{"compound": "intermetallic Ti4PdHg", "space_group": "P4/mmm, tetragonal", "method": "SevenNet-l3i5 (machine-learned potential)", "shear modulus (Hill average) [GPa]": 25.20, "Young's modulus (Hill average) [GPa]": 71.01, "elastic constant C11 [GPa]": 152.4, "elastic constant C12 [GPa]": 113.7, "elastic constant C13 [GPa]": 126.5, "elastic constant C33 [GPa]": 134.7}
{"compound": "Ti2InC MAX phase", "system": "(10-10) biaxial strain, ε_∥ = +3.6%, ε_⊥ = 0", "method": "DFT-r2SCAN", "density of states within about 0.2 eV of the Fermi level [states/eV per atom]": 0.310, "mean in-plane stress, positive in tension [GPa]": 10.08}
{"compound": "copper mercury indium telluride (Cu3Hg2In3Te8)", "space_group": "P-4, tetragonal", "method": "DFT-r2SCAN", "formation energy [eV/atom]": -0.32}
{"compound": "intermetallic Ru2Ni", "space_group": "I4/mmm, tetragonal", "method": "DFT-PBEsol", "lowest optical phonon at the zone centre (negative if imaginary) [cm⁻¹]": 178.6, "resistivity from phonons at 300 K (in the basal plane) [μΩ cm]": 9.488, "resistivity from phonons at 300 K (along c) [μΩ cm]": 15.86, "electron-phonon coupling constant λ": 0.508, "electrons' mean free path at 300 K [nm]": 5.234}
{"compound": "SnPb4Se4Te", "space_group": "R3m", "method": "DFT-HSE06", "remark": "doubtful", "hole mass (harmonic mean over directions) [m_e]": 0.108}
{"compound": "intermetallic FePtNi", "space_group": "I4mm, tetragonal", "system": "(110) biaxial strain, ε_∥ = +2.4%, ε_⊥ = 0", "method": "DFT-PBEsol", "density of states within about 0.2 eV of the Fermi level [states/eV per atom]": 0.805, "mean Fermi velocity [10⁵ m/s]": 4.053, "spin polarisation near the Fermi level [%]": -49.15, "largest spin moment on one atom [μB]": 2.883, "energy relative to the unstrained cell [meV/atom]": 20.71, "mean in-plane stress, positive in tension [GPa]": 10.42}
{"compound": "PtS2Cl2", "space_group": "C2/m, monoclinic", "system": "uniaxially strained by +1.6% along [010]", "method": "HSE06+D3", "lowest optical phonon at the zone centre (negative if imaginary) [cm⁻¹]": 100.0}
{"compound": "potassium thallium tantalum oxide (KTl2TaO4)", "space_group": "Cm, monoclinic", "system": "(001) in-plane biaxial strain of -1.5%", "method": "DFT-r2SCAN", "lowest optical phonon at the zone centre (negative if imaginary) [cm⁻¹]": 23.22, "mean electronic relative permittivity": 3.947, "long-wavelength refractive index (mean over directions)": 1.987}